First-principles data

Si3Ge (P-4m2) with Mn on 2.08% of the Si sites (7.5×10²⁰ cm⁻³) (ordered alloy, periodic array of neutral dopants, site beside 2 Si and 2 Ge, at the undoped r2SCAN lattice, site symmetry mm2, no spin-orbit coupling) was studied in r2SCAN (remark: not checked against measurements; another form is close in energy, and other methods may prefer it; its carriers are neither clearly free nor bound; the valence band edge is ill-defined), where its mean energy of the minority-spin Mn d level in the conduction band (above the valence band edge) equals 1.58 eV, its bottom of the minority-spin Mn d level in the conduction band (above the valence band edge) equals 0.90 eV, its top of the minority-spin Mn d level in the conduction band (above the valence band edge) equals 2.47 eV, its filling of the minority-spin Mn d level in the conduction band equals 0.0 % and its share on Mn of the minority-spin Mn d level in the conduction band equals 45 %.